DFT results

HSE06 (partly with r2SCAN force constants) + T-matrix and Boltzmann transport predicts that the Mo_Al defect in B3 AlP (defect charge +1, spin moment 2 μ_B, concentration 1·10²⁰ cm⁻³, neglecting scattering by free electrons and holes) (remark: the same calculation in r2SCAN missed its lab check on dopants that give free carriers; leaves out scattering by the defect's spin or reorientation) has a mean phonon-defect scattering rate τ⁻¹ at 1 THz from the mass perturbation V_M alone of 0.26 ns⁻¹, a mean phonon-defect scattering rate τ⁻¹ at 1.5 THz from the mass perturbation V_M alone of 1.9 ns⁻¹, a mean phonon-defect scattering rate τ⁻¹ at 2 THz from the mass perturbation V_M alone of 11 ns⁻¹, a mean phonon-defect scattering rate τ⁻¹ at 3 THz from the mass perturbation V_M alone of 190 ns⁻¹, a mean phonon-defect scattering rate τ⁻¹ at 4 THz from the mass perturbation V_M alone of 72 ns⁻¹ and a mean phonon-defect scattering rate τ⁻¹ at 6 THz from the mass perturbation V_M alone of 49 ns⁻¹.
DFT (PBEsol) predicts that a kink in the A step (close-packed, with a square microfacet) on the (111) surface of Cu [Fm-3m] (unreconstructed, from the vicinal (9 7 13) surface with kinks 6.3 Å apart and terraces 8.5 Å wide, mean over the Cu atoms with 10 neighbours within 3.03 Å) has an atomic shift from the bulk-truncated position perpendicular to the vicinal plane (positive toward the vacuum) of 0.05 angstrom, an average bond length change relative to bulk of -0.1 % and a mean energy of the filled d states (E_F set to zero) of -2.67 eV.
harmonic transition-state theory on RPBE//rev-vdW-DF2 gives H atom transfer from adsorbed CH2CHCHC to the Si-terminated CoSi2(111) surface, leaving CHCHCHC* a log10 of the forward rate constant in s⁻¹ at 200 °C of 7.3, a log10 of the forward rate constant in s⁻¹ at 300 °C of 8.3, a log10 of the forward rate constant in s⁻¹ at 400 °C of 9.0 and a log10 k_b (s⁻¹ per site, unit coverages) at 300 °C of 7.7.
optB88-vdW//rev-vdW-DF2 predicts that C2H2* on Si-terminated Mo5Si3(110) (remark: the same calculation in rev-vdW-DF2 missed its lab check on binding energies) has a ΔG_ads (harmonic approximation, 200 °C, 10 Pa) of -1.35 eV, a ΔG_ads (harmonic approximation, 300 °C, 10 Pa) of -1.08 eV and a ΔG_ads (harmonic approximation, 400 °C, 10 Pa) of -0.82 eV.
rev-vdW-DF2 predicts that a stepped Mo(321) slab with one Si-for-Mo substitution in its topmost atomic plane has a Si height above the topmost atoms of the clean surface of -0.02 angstrom, a displacement Δr of Si from its nominal lattice site of 0.03 angstrom, a Si–Mo NN distance of 2.59 angstrom, a Si Bader charge of -0.47 e and a maximum relaxation distance of any host atom of 0.09 angstrom.
HISS gives the (C_Si + H_i) complex in β-Si3N4 (total magnetic moment 1 μB for q = 0 and 0 μB for q = -1, metastable configuration at q = -1) (remark: one charge is never the lowest (negative U); it has rearranged away from the named sites; such values missed their lab check) a vertical luminescence energy for conduction-band electron capture, initial defect charge 0 of 0.70 eV, a Franck-Condon photoionization energy for electron release from charge -1 of 3.49 eV, a vertical PL energy, valence band hole captured by the defect at q = -1 of 3.13 eV and a vertical photoionization energy for hole emission from charge state 0 of 5.92 eV.
r2SCAN+rVV10 predicts that XeF2 adsorbate on a dried a-SiO2 slab with strained, exposed Si and 1.4 free OH groups/nm² (associative (non-dissociative) adsorption at 0.69 nm⁻²) (remark: one small patch, and a learned potential made the glass; the surface is metastable, as it has a lower form; at best metastable, as a reacted form is lower in r2SCAN+rVV10) has a surface deformation energy of 0.88 eV, an E_def(adsorbate) of 0.32 eV, an interaction energy between the deformed adsorbate and the deformed surface of -2.13 eV, a non-local van der Waals contribution to the adsorption energy of -0.24 eV, a ΔZPE_ads of 0.04 eV and a maximum harmonic frequency of the adsorbate of 582 cm^-1.
transition-state theory on rev-vdW-DF2//r2SCAN+rVV10 predicts that MoCl5 adsorbed on a full inhibitor layer of trimethoxy(propyl)silane (bound by Si(nPr)(OMe)3 → SiC5H13O2* + CH2O* + ½ H2; 2.0 per nm²), less one molecule per cell, on bare W(110) (1.48 nm² cell, gas at 10 Pa) (remark: not checked against measurements; its electronic state is in doubt; the reference layer relaxed to a lower form; with estimated vibrations) has a base-10 logarithm of the equilibrium fractional coverage of the intact adsorbate at 400 °C, without reactions of 0.0.
optB88-vdW on rev-vdW-DF2 geometries gives an ordered monolayer of the phosphonic acid C4H11O3P (R-PO(OH)2 → RPO3H* + ½ H2, R = butyl) on bare Ag(111) (remark: this kind of calculation missed its lab check) a surface density that minimises the energy per adsorbed molecule (3.47, 3.97 and 4.63 compared) of 3.97 molecules/nm².
PBE0-D3(BJ)//ωB97X-D3(BJ) predicts that the gas-phase reaction MoO2Br2 + SiF(OH)(OSiH3)2 → MoO(OSiF(OSiH3)2)(OH)Br2 (second reactant: a molecular model of a silanol beside a fluoride; surface modeled: silica) (remark: not checked against measurements) has an enthalpy change of the reaction at 298 K of -24.8 kJ mol⁻¹.
rev-vdW-DF2 predicts that the reaction CH2* + O* → CH* + OH* on Ru(10-11) (remark: not checked against measurements) has a reaction energy with each species adsorbed separately of -0.33 eV.
PBE0-D3(BJ) gives gaseous SeMeCl a dipole moment of 2.27 D, an orbital energy of the HOMO of -6.54 eV, a calculated HOMO–LUMO gap of 4.58 eV, a zero-point vibrational energy (ZPVE) of 100.7 kJ mol⁻¹, an absolute entropy at 298 K (standard state) of 302 J/(mol K) and a harmonic IR peak position of the most intense band of 422 cm^-1.
ωB97M-V//ωB97X-D3(BJ) predicts that IrCl(CO)3 + AlH(CH3)2 → IrH(CO)3 + Al(CH3)2Cl (gas-phase ligand exchange) (remark: not checked against measurements) has an enthalpy change of the reaction at 298 K of -103.9 kJ mol⁻¹, a Gibbs free energy change for the reaction at 100 °C and 1 bar of -106.7 kJ mol⁻¹, a Gibbs free energy change for the reaction at 200 °C and 1 bar of -107.6 kJ mol⁻¹, a Gibbs free energy change for the reaction at 300 °C and 1 bar of -108.6 kJ mol⁻¹ and a Gibbs free energy change for the reaction at 400 °C and 1 bar of -109.6 kJ mol⁻¹.
HSE06 on r2SCAN geometries predicts that an O atom (bonded to 1 In, 1 Ga and 1 Zn; 2.00 Å from the defect) at interstitial H (charge +1; as a hydroxyl; nearest metals In at 2.6 Å, In at 2.6 Å, Zn at 2.8 Å, In at 2.8 Å and Zn at 3.0 Å) in InGaZnO4 in a low-density amorphous state at 4.75 g/cm³ (remark: such values missed their lab check; a learned potential made the glass) has a nuclear quadrupole coupling constant C_Q of ¹⁷O of 4.13 MHz.
HSE06 on r2SCAN geometries gives an O atom (bonded to 2 In and 2 Zn at 1.97 to 2.18 Å) (the higher in coupling of 2 such) in In-Zn-O in the amorphous phase (In:Zn at. ratio 1:3) (melt-quench model no. 3, without defects) (remark: such values missed their lab check; a learned potential made the glass) a nuclear quadrupole coupling constant C_Q of ¹⁷O of 3.35 MHz.
PBE0-D3(BJ)//ωB97X-D3(BJ) gives the gas-phase dissociation InMe(NEt2) → In(NEt2) + CH3 (remark: not checked against measurements) a bond dissociation energy (BDE) at 0 K of 0.77 eV.
r2SCAN+rVV10 predicts that RuAl(110) slab, initially bare, with O surface coverage of 1.0 atoms per square nanometre (surface unit cell of 1.00 nm²) (remark: from a provisional projection; r2SCAN+rVV10's magnetism here may be an artefact) has a mean O-Ru ICOHP (added O bonded to 1 Al and 2 Ru) of -3.32 eV, a mean O-Ru bond order ICOBI (added O bonded to 1 Al and 2 Ru) of 0.48, a mean O-Al ICOHP (added O bonded to 1 Al and 2 Ru) of -6.35 eV and a mean O-Al bond order ICOBI (added O bonded to 1 Al and 2 Ru) of 0.60.
r2SCAN-D4//ωB97X-D3(BJ) predicts that ion-pair production in the gas phase (e + SiF2ClBr → SiF2Cl⁺ + Br⁻ + e) (remark: not checked against measurements) has a thermodynamic energy threshold E_thr at 0 K of 9.43 eV.
PBEsol (partly with r2SCAN force constants) + T-matrix and Boltzmann transport gives interstitial B in 3C-SiC [F-43m] (charge +3, no free-carrier scattering, 1e20 defects/cm³) (remark: the same calculation in r2SCAN missed its lab check on dopants that give free carriers; the defect's scattering is probably a little low; may not be converged in the phonon mesh) a κ_lat at 300 K with boundary scattering (L = 20 nm) of 29.3 W m⁻¹ K⁻¹, a κ_lat at 300 K with boundary scattering (L = 100 nm) of 70.8 W m⁻¹ K⁻¹ and a κ_lat at 300 K with boundary scattering (L = 1000 nm) of 161 W m⁻¹ K⁻¹.
B3LYP-D4/C-PCM gives the first transition state in SiGe hydrolysis in liquid water, modeled as Si-Ge bond breaking in the SiH(GeH3)F-GeH3 cluster (3 further explicit waters, in pure water, associative path; at this point: Si-O forms and 2 H transfers) a Si–Ge_LG distance (LG: leaving group) of 2.402 angstrom, an imaginary-mode frequency ν_i (magnitude) of 400 cm^-1, a Si-O distance (forming bond) of 1.886 angstrom and a ∠(forming bond, bond to LG) of 90 °.
RPBE//r2SCAN+rVV10 gives fluorinated wurtzite ZnO(0001) (5.6 bridging F/nm²) after substitution of 2.8 O/nm² by 2 F each (surface unit cell of 1.08 nm²) (remark: a rebuilt layer, which a real surface needn't reach; the polar slab has an unscreened field) a vacuum level offset between the modified and unmodified surfaces (modified minus unmodified), referenced to the bulk-like region of the slab of 0.48 eV.
LDA on r2SCAN+rVV10 geometries gives a short-circuited NbN(111)/AlN(0001)/NbN(111) capacitor with a wurtzite film and Nb-terminated electrodes (single-domain film of 8 cation layers, sharp interfaces, rocksalt NbN electrodes strained to the film lattice) (remark: the same calculation in HSE06 missed its lab check; an electrode reconstructed) an electron injection barrier at the electrode from which the polarization points away of 2.43 eV, a φ_Bn at the interface where P points from the film into the electrode of 1.93 eV, a Φ_p (P pointing away from the interface) of 1.88 eV and a hole injection barrier at the electrode to which the polarization points of 2.38 eV.
HSE06 on r2SCAN geometries predicts that heavily niobium-doped In2O3 (Ia-3) with 6.25% indium-site substitution (1.9×10²¹ cm⁻³) (periodic supercell, dopant charge state q = 0, site next to 6 O, undoped r2SCAN cell parameters, site point group 2, SOC not included) (remark: this method missed its lab check; another form is close in energy, and other methods may prefer it) has an electron optical mass of 0.468 m0 and an intraband plasma frequency of 2.37 eV.
transition-state theory on optB88-vdW//r2SCAN+rVV10 predicts that the reaction acetone → C3H5O* + H* (by C-H scission, with the H going to the surface's N) on bare TiN(100) (1.16 nm² cell, gas at 10 Pa) (remark: r2SCAN+rVV10 missed its lab check on sticking probabilities; its electronic state is in doubt; with estimated vibrations) has a decadic logarithm of the rate coefficient in s⁻¹ for reaction out of the adsorbed state at 250 °C of 4.8.
optB88-vdW//rev-vdW-DF2 predicts that surface decomposition of CH2NH* to CH2N* + H* on the Al termination of θ-CuAl2(001) (remark: not checked against measurements) has a reaction energy with each species adsorbed separately of 0.45 eV.
TASK on r2SCAN geometries gives SnO2 (space group P42/mnm) with 3.12% of the Sn atoms replaced by Sb (8.6×10²⁰ cm⁻³) (periodic neutral impurities, r2SCAN lattice of the undoped host, spin-orbit coupling neglected) (remark: not checked against measurements) a Fermi energy referenced to the CBM (RBA, dopant-free host, same electron density) of 1.036 eV and a N(E_F) of the undoped host with rigid bands filled to the same electron concentration of 1.5e+21 per eV per cm³.
PBEsol on HSE06 geometries predicts that Ge on Si's site next to interstitial H in diamond cubic Si [Fd-3m] (charge 0, spin 1/2, about C3v symmetry, nucleus: Si with 4 Si at 2.33 to 2.36 Å, 3.52 Å from the atom with the most spin, mean of 3 alike) (remark: this charge is never the stable one; probably depends on the cell's size) has an atomic spin population (Voronoi partitioning) of 0.014 electrons.
r2SCAN-D4/SMD//B3LYP-D4 gives aqueous Ge-O scission with HF as the etching species (Ge(OH)3-OGe(OH)3 cluster for GeO2) (explicit solvation by 3 further H2O, 1 mol dm⁻³ etchant, by an associative mechanism) (remark: this method missed its lab check; in ωB97M-V/SMD it lies below a neighboring minimum, so is no barrier from that side) a ΔG of TS2 vs. separated reactants (H transfer, 25 °C) of -1.2 kJ mol⁻¹.
optB88-vdW//rev-vdW-DF2 predicts that the reaction Al(CH3CH(CH2)CH3)2* + ScCp2Cl* → Al(CH3CH(CH2)CH3)2Cl* + ScCp2* on Al/Sc-terminated Al3Sc(111) (remark: the same calculation in rev-vdW-DF2 missed its lab check) has a barrier height from the separately adsorbed reactants of 0.50 eV.
PBE0-D3(BJ)/SMD//B3LYP-D4 gives Si-Si scission by OH⁻(aq) (Si model cluster: Si(SiH3)(OH)F-SiH3) (explicit solvation by 3 further H2O, 1 mol dm⁻³ etchant, by an associative mechanism) (remark: this method missed its lab check) a Gibbs energy of activation at 25 °C taken as the largest increase from the reactants or any preceding minimum of 43.2 kJ mol⁻¹ and a log10 of the Eyring rate constant per bond (s⁻¹) at 25 °C and 1 M etchant of 5.2.
PBEsol ΔSCF on r2SCAN geometries gives a Ta atom (bonded to 5 N at 2.13 to 2.26 Å; in the electrode's outer plane) in a stack of TaN(001)/a-HfO2/TaN(001) stack (remark: atoms' shifts narrowly missed their lab check; one small model of the interface) a Ta 4f binding-energy shift from gaseous TaF5 (Fermi-level reference for the solid, vacuum-level reference for the gas) of -11.56 eV, a ΔBE (Ta 4f, vs. electrode-interior mean) of -0.23 eV, an initial-state ΔBE(Ta 4f) vs. mean line in the electrode interior of -0.34 eV and a final-state (screening) contribution to the Ta 4f binding-energy shift, referenced to the electrode-interior average of 0.11 eV.
r2SCAN+rVV10 gives polar orthorhombic (Pca21) HfO2 with Y on 6.25% of the cation sites and compensating vacancies on 1.56% of the O sites, with the dopants filling adjacent cation planes in turn, normal to the polar phase's c axis (stress-free, Hf30Y2O63 cell, single domain, axis 1 the long one and 3 along the polarization as counted from fluorite) (remark: not checked against measurements) a piezoelectric modulus e33 of -1.39 C/m², a piezoelectric modulus e31 of -1.37 C/m², a piezoelectric modulus e32 of -1.48 C/m², a piezoelectric modulus e15 of -0.17 C/m² and a piezoelectric modulus e24 of 0.61 C/m².